DFT results

Calculations on Mg2ZnO3 (space group P-6m2) (+1% biaxial strain in the (0001) plane) with PBE yield a hole effective mass (harmonic mean over directions) of 1.793 m0, an energy relative to the unstrained structure of 1.420 meV/atom and an average in-plane normal stress (+ tensile, − compressive) of 2.094 GPa. With MACE-MPA-0 (machine-learned potential), we obtain for Fe$_{7}$Pt (space group Cmmm) a G$_{VRH}$ of 79.20 GPa, a Hill-averaged Young's modulus of 209.9 GPa, a Poisson's ratio ν$_{H}$ in the Hill approximation of 0.325, a polycrystalline longitudinal sound velocity of 5.617 km s⁻¹, a transverse acoustic velocity v$_{T}$ in polycrystalline form of 2.858 km s⁻¹ and a Debye characteristic temperature from elastic data of 410.4 K. With LDA, we obtain for Fe$_{3}$TlTe$_{3}$ (space group P6$_{3}$/m) (+2% axial strain in the [0001] direction) an electronic density of states near the Fermi level (within about 0.4 eV) of 0.684 states/eV per atom, a spin polarization near the Fermi level of 30.74 % and a maximum site-projected spin moment of 2.046 μB. Calculations on YGaAl$_{2}$N$_{4}$ (space group P3m1) (-3% strain along [0001], no Poisson relaxation) with GLLB-SC yield a calculated band gap of 3.70 eV. With r²SCAN, we obtain for LiZnGa$_{2}$ (space group P2/m) an electronic density of states near the Fermi level (within about 0.4 eV) of 0.254 states/eV per atom. With PBE, we obtain for V$_{4}$S$_{7}$Se (space group R3m) a ρ$_{calc}$ of 3.885 g/cm³, an average nearest-neighbor distance ⟨d$_{NN}$⟩ of 2.336 Å, a lattice parameter a of 6.835 Å, a unit-cell edge length c of 16.07 Å and an average V-site bond length (6 nearest neighbors) of 2.389 Å. Calculations on a two-dimensional structure of W$_{2}$Se$_{3}$S (both in-plane lattice constants changed by +1.2%) with r²SCAN (remark: doubtful) yield a hole effective mass (harmonic mean over directions) of 2.371 m0. Calculations on Sn$_{5}$C$_{4}$Ge (space group R3m) with LAK yield a calculated band gap of 0.00 eV.